[r2SCAN+U ΔSCF, scaled to measurement] Sr4ZrO6 (space group R-3c): estimated energy of Ce³⁺'s lowest 4f-5d absorption = 2.21 eV
[HSE] rhodochrosite (MnCO3) (space group R-3c): energy of formation = -1.7 eV/atom; vs experimental value: formation enthalpy -213.9 kcal/mol (crystalline)
[r2SCAN+rVV10] MgCdSeS (space group No. 156): energy of formation = -1.1 eV/atom
[the study of doping limits (r2SCAN+rVV10, against HSE06's band edges)] chalcopyrite AgInTe2: n-type doping limit below the conduction-band bottom = 0.20 eV, p-type doping limit above the valence-band top = -0.12 eV, higher doping limit = 0.20 eV
[HSE] La3ScO6 (space group No. 148): net moment = 0.0 μB/atom
[r²SCAN] Lu15ScO16Se8 (space group No. 8), (120) slab: surface energy = 0.8 J/m2
[r2SCAN+rVV10] 1T-Sc2CCl2 (space group No. 164): net moment = 0.0 μB/atom
[GGA-PBEsol] Pt5PbSi (space group P4/mmm): volume = 16 Å³/atom